At the rev-vdW-DF2//r2SCAN+rVV10 level, the reaction Ru(acac)3 → C15H20O6Ru* + H* (by C-H scission; Ru(acac)3 = tris(acetylacetonato)ruthenium) at a full inhibitor layer of (dimethylamino)trimethylsilane (bound by SiMe3(NMe2) → SiC5H14N* + ½ H2; 1.9 per nm²) on Ru(0001) (clean surface) (slab cell with a surface area of 1.57 nm²) (remark: not checked against measurements; an unconfirmed saddle; the inhibitors move aside, over an unknown barrier) shows an apparent activation energy relative to the separated reactants of 0.28 eV, an E_a from the adsorbed state of 1.13 eV and an increase in TS energy caused by the inhibitor, relative to the uninhibited surface, each at its best site of 3.17 eV. At the transition-state theory on ωB97M-V//r2SCAN+rVV10 level, H2 adsorbed on Mo(PhEt)2-exposed amorphous Al2O3 (7.2 OH·nm⁻²) carrying O-Mo(PhEt)(PhEt·H)* from reaction with O-H* (slab cell with a surface area of 2.22 nm²) (remark: not checked against measurements; one patch of a glass that a learned potential made; the slab has a lower form) shows a base-10 logarithm of the rate constant for desorption of the intact molecule in s⁻¹ at 150 °C of 12.7, a base-10 logarithm of the rate constant for desorption of the intact molecule in s⁻¹ at 250 °C of 12.6, a base-10 logarithm of the rate constant for desorption of the intact molecule in s⁻¹ at 350 °C of 12.6 and a base-10 logarithm of the rate constant for desorption of the intact molecule in s⁻¹ at 450 °C of 12.5.